When substitutional zinc on the indium site (Zn_In) (site 1 of 2) in HgIn2Se2Te2 (No. 5) (1 of 10 replaced) is calculated with r2SCAN+SOC (remark: doubtful: it includes the strain energy of another functional's geometry), the substitution energy E_sub is 0.78 eV.
When substitutional yttrium on the antimony site (Y_Sb) (site 1 of 2) in hexagonal GST-147 (No. 164) (1 of 12 replaced) is calculated with HSE (remark: doubtful: it includes the strain energy of another functional's geometry), the substitution energy E_sub is -3.82 eV.
When neutral antisite aluminum on the boron sublattice (Al_B) (next to 1 P) in Al3B2P3As2 (No. 160) (70-atom simulation cell) is calculated with HSE12s (remark: doubtful: the step to a band edge, which was taken from another method's bands, may not hold here), the calculated widest band gap in the vicinity of the Fermi level is 1.386 eV and the calculated highest occupied to lowest unoccupied eigenvalue gap is 1.386 eV.
When substitutional tin on the silicon site (Sn_Si) in LaPdSi (No. 194) (1 of 8 replaced) is calculated with GGA-PBEsol, the N(E) within ~0.4 eV of EF is 0.794 states/eV per atom.
We ran OFR2 on U2Pt2In (No. 127) (remark: not the ground state) and found that its magnetization M is 0.76 μ_B/atom.
When the Zr4NiZn3 (110) surface (No. 123) (9.2 Å thin film) is calculated with HISS, the electron work function is 4.16 eV.
We ran HSE on the ordered InP0.25As0.25Sb0.5 (11-20) surface (No. 156) (11.0 Å thin film) and found that its calculated bandgap is 1.22 eV.
When the YbAu2Si2 (100) surface (No. 139) (8.5 Å thin film) is calculated with r²SCAN, the electron work function is 4.30 eV.
When substitutional gallium on the tin site (Ga_Sn) (site 1 of 3) in Ba2AgIn3Sn4 (No. 21) (1 of 12 replaced) is calculated with GGA-PBEsol, the a is 7.135 Å, the cell length b is 7.119 Å, the unit-cell edge length c is 11.37 Å, the average distance from the impurity site to the 4 nearest atoms is 2.785 Å and the relative change in volume per atom is -1.504 %.
We ran GGA-PBEsol on LaAuZn2 (No. 63) and found that its lowest zone-centre optic mode frequency (negative when imaginary) is 61.07 cm⁻¹.
When Pt substituting for V in VTe2 (P-3m1) (1 in 9) is calculated with rVV10, the substitution energy E_sub is -0.36 eV.
We ran GGA-PBEsol on the Ni6Ge2Si (10-10) surface (No. 189) (5.6 Å thin film) and found that its surface energy per unit area is 1.96 J/m^2.